First-principles data

At the r2SCAN+D3(BJ) level, HfS2 in Pa-3, no. 205 shows a relative energy E_rel (reference: Fd-3m structure) of 258.6 meV/atom.